Computed values

Compound, System, Theory, Remark, Result
AlH(CH3) adsorbed on Al-terminated RuAl(100) with 2.5 EtCp groups per nm² adsorbed beforehand, slab cell with a surface area of 1.61 nm², r2SCAN+rVV10//rev-vdW-DF2, "the same calculation in rev-vdW-DF2 missed its lab check on clean surfaces; the layer rearranges into a higher form than its reference, and a lower one may exist; the search may have missed a lower arrangement of the layer", formation energy referenced to solid aluminum and CH4 gas 0.37 eV
atomic O adsorbed on Ru(10-15) precovered with 1.2 dmpd per nm², "1.69 nm² cell, dmpd: 2,4-dimethylpentadienyl", optB88-vdW//rev-vdW-DF2, the same calculation in rev-vdW-DF2 missed its lab check on clean surfaces, formation energy w.r.t. H2O(g) + H2(g) -0.86 eV
Cu(CH3N(CH2)CH2CH(CH3)O)(dmap) adsorbed on Al/Cu-terminated θ-CuAl2(101), dmap: 1-dimethylamino-2-propoxide, RPBE//rev-vdW-DF2, "the same calculation in rev-vdW-DF2 missed its lab check; the surface itself rearranges; some starts fell apart, so it may be short-lived", E_f [Cu(s)/CH4(g)/NH3(g)/H2O(g)/H2(g) references] 11.56 eV
SiHI2 adsorbed on the Si-terminated Mo3Si(110) surface precovered with 11.8 Si atoms/nm², slab cell with a surface area of 1.35 nm², optB88-vdW//rev-vdW-DF2, the same calculation in rev-vdW-DF2 missed its lab check on clean surfaces, "formation energy relative to HI(g), SiH4(g) and H2(g) -2.46 eV"
SiH2N(CH3)2 on Si-terminated C54 TiSi2(111) with 8.8 preadsorbed Si atoms per nm², slab cell with a surface area of 1.36 nm², RPBE//rev-vdW-DF2, the same calculation in rev-vdW-DF2 missed its lab check on clean surfaces, "formation energy referenced to gas-phase CH4, NH3, SiH4 and H2 1.81 eV; adsorption energy difference from the bare surface (positive if weaker) 0.05 eV"
Ir(100) with adsorbed CH2C(O)CCHC, -, r2SCAN+rVV10//rev-vdW-DF2, the same calculation in rev-vdW-DF2 missed its lab check, "formation energy relative to CH4(g), H2O(g) and H2(g) 5.17 eV"
Al on Zn's site near the interface of amorphous Al2O3 on amorphous InGaZn4O7, "0.0 Å into the amorphous Al2O3 from interface 2, at a site bonded to 3 O, Fermi level at the VBM of amorphous InGaZn4O7, against fcc Al and hcp Zn", HISS, one site in one model; a hybrid's energy for a metal is a doubtful reference; not checked against measurements, ΔH_f (q = +1) -5.47 eV
an O vacancy holding one H in amorphous In-La oxide (In:La = 5:1), "mean over sites, Fermi level at the conduction band minimum, against ½O2 and ½H2", HSE06 (relaxed in HSE06), a learned potential made the glass; not checked against measurements, charged-state formation energy (q = +1) 2.99 eV